DFT results

The recoil ejection of H2O from the surface of GaN(0001) surface with OH on 75 % of the outermost Ga atoms and H2O on the remaining 25 % (kick along the outward normal to the group H2O as a whole, which has 1 O-Ga bond to the surface and whose O lies 0.52 Å below the highest atom, 1.05 nm² cell at 0 K) was studied in r2SCAN molecular dynamics (remark: not checked against measurements; may be off, as the trajectory didn't conserve energy well), where its estimated kinetic energy of outward center-of-mass motion of escaped H2O for a recoil of 2.574 eV equals 0.07 eV.
The recoil ejection of H2O from the surface of initially bare amorphous HfO2, then modified (added HCl: 7.5 per nm²) (kick along the outward normal to the group H2O as a whole, which has no covalent bonds to the surface and whose O lies 0.14 Å below the highest atom, 1.19 nm² cell at 0 K) was studied in r2SCAN molecular dynamics (remark: not checked against measurements; a learned potential made the glass), where its estimated kinetic energy of outward center-of-mass motion of escaped H2O for a recoil of 0.7638 eV equals 0.11 eV and its estimated kinetic energy of outward center-of-mass motion of escaped H2O for a recoil of 1.273 eV equals 0.63 eV.
Within r2SCAN molecular dynamics, the recoil ejection of H2O from the surface of α-cristobalite SiO2(101) with 4.9 single silanols per nm² after addition of 1.2 HCl per nm² (kick along the outward normal to the group H2O as a whole, which has 1 O-Si bond to the surface and whose O lies 1.40 Å below the highest atom, 1.63 nm² cell at 0 K) (remark: not checked against measurements; may be off, as the trajectory didn't conserve energy well) is found to have an estimated kinetic energy of outward center-of-mass motion of escaped H2O for a recoil of 7.274 eV of 0.17 eV.